r2SCAN meta-GGA run on orthorhombic intermetallic MnCoRu₆ (No. 25) finished: largest atomic moment = 3.47 μB, magnetisation = 0.00 T, size of the spin polarisation at Fermi level = 0.00 %, lead of parallel spins over the best other order = -98 meV per magnetic atom
r2SCAN+U run on Y15Fe4ScTa4O40 (Pm) finished: density = 5.92 g/cm³
r2SCAN meta-GGA run on cubic cobalt titanium nitride CoTi₇N₈ (No. 225) finished: volume = 9.4 Å³/atom
r2SCAN+rVV10 run on MgZnBeS3 (Cc) finished: volume = 18.4 Å³/atom
HSE06 hybrid DFT run on alpha-SnWO₄ finished: calculated least direct gap = 2.41 eV, density = 7.31 g/cm³, energy above competing phases = 11 meV/atom; vs experimental value: SnWO4 (β, cubic, P213): band gap = 2.6 eV
HSE06 hybrid DFT run on monoclinic molybdenum oxide Mo₃O₅ (No. 15) finished: density = 6.93 g/cm³
r2SCAN+rVV10 run on trigonal WOSe (No. 149) finished: net magnetic moment = 0.00 μB/atom
r2SCAN meta-GGA run on rhombohedral B₂S₃ (No. 146) finished: calculated band gap = 2.86 eV; vs experimental value: B2S3 (phase not stated): band gap = 3.7 eV